Computed values

MgZnTe2 (magnesium zinc telluride) [P3m1, No. 156]; DFT-PBE; ρ: 4.482 g cm⁻³; average nearest-neighbour interatomic distance: 2.719 angstrom; lattice constant a: 4.476 angstrom; unit cell dimension c: 22.09 angstrom; average of the 4 shortest interatomic distances from the Mg site: 2.788 angstrom
NbTaCN [P3m1, No. 156], -0.75% strain applied along the [0001] axis; DFT-PBEsol; density of states N(E) averaged over approximately E_F ± 0.2 eV: 0.617 states/eV per atom; mean Fermi speed: 3.741 10⁵ m/s; elastic strain energy: 0.695 meV atom⁻¹; uniaxial stress σ (positive in tension): -1.617 GPa
In2AlAs3 (indium aluminum arsenide) [I-4m2, No. 119]; DFT-PBEsol; modulus of rigidity (Hill average): 30.21 GPa; VRH Young's modulus: 77.76 GPa; elastic stiffness constant C11: 108.3 GPa; elastic stiffness constant C12: 27.75 GPa; elastic stiffness constant C13: 47.45 GPa
Ca2MgF6 (calcium magnesium fluoride) [Immm, No. 71]; PBE+D3(BJ); V/N: 12.6 Å^3/atom
bismuth antimonide (BiSb) [P63mc, No. 186]; RPBE (remark: doubtful: it includes the strain energy of another functional's geometry); energy difference ΔE with respect to the P2/m phase: 78.33 meV atom⁻¹
SnSiO4 [P63mc], on the lattice of GeSiO4; DFT-PBE; average nearest-neighbour interatomic distance: 1.582 angstrom; average of the 4 shortest interatomic distances from the Sn site: 1.807 angstrom
RhCo [P-3m1]; DFT-PBE; density of states N(E) averaged over approximately E_F ± 0.2 eV: 1.327 states/eV per atom; near-E_F spin polarization: -22.74 %; highest spin magnetic moment among all atomic sites: 1.892 μB
CsICl2 [R-3m]; DFT-PBEsol; lattice constant a: 6.215 angstrom; unit cell dimension c: 12.32 angstrom; ρ: 3.998 g cm⁻³; average nearest-neighbour interatomic distance: 2.809 angstrom; minimum first-shell coordination distance d_min of Cl: 2.540 angstrom; longest Cl bond length in the first coordination shell: 2.540 angstrom [measured: a = 6.328, c = 12.216 Å (CsCl2I type, 299 K), density = 3.86 g/cm³]
Y-Mn-Bi compound YMnBi2 [I4/mmm, No. 139], +1.5% biaxial strain parallel to (100); DFT-PBE; total magnetic moment per atom: 0.99 μB per atom
Cd3SnS2Te2 [P4/mmm], at 1 GPa; vdW-DF-cx; density of states N(E) averaged over approximately E_F ± 0.2 eV: 0.191 states/eV per atom
ZnMg3Si2O8 [R-3m, No. 166]; PBEsol+D3(BJ); effective mass of electrons: 0.36 m0
YLuO3 (yttrium lutetium oxide) [P3m1, No. 156], +3.6% biaxial (0001) strain at constant perpendicular cell length; DFT-PBE (remark: without LO-TO splitting); highest optical phonon frequency at Γ: 476 1/cm
PtPd2Ni3Si3 [Pm], -1% biaxial strain in the (001) plane; DFT-PBE; lattice constant a: 6.223 angstrom; lattice parameter b: 3.365 angstrom; unit cell dimension c: 6.339 angstrom; ρ: 9.420 g cm⁻³; average nearest-neighbour interatomic distance: 2.348 angstrom; minimum first-shell coordination distance d_min of Pd: 2.312 angstrom
α-beryllium sulphate; DFT (LDA); effective mass of electrons: 0.62 m0
Ge7Si [Amm2, No. 38], shear strain of +6.75% between the [001] and [100] directions; revPBE; lowest optical-branch frequency at the BZ center (negative for an imaginary mode): 58.53 1/cm
TiMoSSe3 [P3m1]; GFN1-xTB (tight binding) (remark: doubtful: it relaxed to a cell whose proportions differ from the given one's by over 8%); theoretical band gap: 0.00 eV